DFT results

crystal  symmetry  case  method  calculated bandgap [eV]  lab value
CuSn4 (101) surface  P4/nbm  8.6-Å-thick slab  r²SCAN+SOC  0.00  -
Mg3Y3PtSi2 (10-10) surface  P-62m  6.2-Å-thick slab  HISS+SOC  0.00  -
K2Na2HgAs2  R-3m  (11-20) surface, 8.0 Å film  HISS  1.08  -
BaSrPt4GeSb3  I212121  -  DFT-PBEsol  0.00  -
Hf2PtAu  -  (001) slab, approximately 13 Å thick, indexed in the ordered unit cell, with Ti on the outermost Hf sites  DFT-r2SCAN  0.00  -
Ca2Au3Zn6  P-62m  -  DFT-HSE06  0.00  -
InGaP2  Pmc21  -  BLYP+D3(BJ)  1.03  Ga0.5In0.5P (alloy, F-43m): band gap 1.9 eV (298 K, direct, disordered, lattice-matched to GaAs, spectroscopic ellipsometry)
NaHgSe (010) surface  C2/m  13.4-Å-thick slab  HSE12  2.74  -
SrPtGa3  I4mm  (100) surface, 13.1 Å film  DFT-PBEsol  0.00  -
Au8Al (101) surface  I4/mmm  14.4-Å-thick slab  DFT-HSE06  0.00  -
LaBrI2  P21/m  (110) surface, 11.6 Å film  DFT-HSE06  3.71  -
AgCu5 (110) surface  P4/mmm  3.7-Å-thick slab  BEEF-vdW  0.00  -
Ta5Ni8  R-3m  (10-11) surface, 8.1 Å film  DFT-HSE06  0.00  -
Ga2AlAsTe3  Cm  (010) surface, 6.1 Å film  DFT-HSE06  0.65  -
Zn2Cr3O8 (100) surface  C2/m  9.5-Å-thick slab  DFT-HSE06  2.15  -
Ta2NbWC2 (11-20) surface  P3m1  9.3-Å-thick slab  r²SCAN+SOC  0.00  -
Pt2Co3Ni2Al7  P2/m  -  DFT (LDA)  0.00  -
Ge2Si (10-10) surface  P-3m1  H-terminated 13.7 Å slab  DFT-HSE06  1.43  -
Ca12Sn3SiO4  Im-3m  -  PBE0  1.00  -
SrZn2As2  I4/mmm  -  MS-PBEl  0.15  -
Sr2CoPtO6  -  (100) film, about 8 Å thick, with Se for the outermost O  DFT-HSE06  0.00  -
Zn2SnO4  Cmmm  -  DFT (LDA)  0.56  -
Cd3O2Cl2  P2_1/c  -  rMGGAC  2.07  -
TaCoNi  I4mm  -  PBEsol+DMFT  0.00  -
CuAg3Ge2S6  P1  -  BEEF-vdW  0.53  -
Sc4AgZn (110) surface  P4/mmm  4.6-Å-thick slab  DFT-HSE06  0.00  -
RhGe  Pnma  (001) surface, 6.5 Å film  DFT-r2SCAN  0.00  bulk RhGe (B31 (MnP type), Pnma): band gap 0 eV (a metal, no gap)
MgY3N  -  (10-10) slab, ~8 Å slab cut parallel to {211} of the cubic parent structure, with Lu occupying the outermost Y sites  DFT-HSE06  0.00  -
Pt2NiCu3 (100) surface  C2/m  7.8-Å-thick slab  DFT-HSE06  0.00  -
Pd2Cu  I4/mmm  (101) surface, 13.2 Å film  HISS  0.00  -
Ag2Zn2Sn  P4/mbm  (100) surface, 11.7 Å film  DFT-HSE06  0.00  -
ordered InP0.6Sb0.4  C2  -  HISS+SOC  0.97  -